Calculated properties

Zr6NbAu5 [Cmmm]; r2SCAN; Zr 4d partial density of states at the Fermi level per eV per Zr atom: 1.25; Nb 4d partial density of states at the Fermi level per eV per Nb atom: 0.75; Au 5d partial density of states at the Fermi level per eV per Au atom: 0.16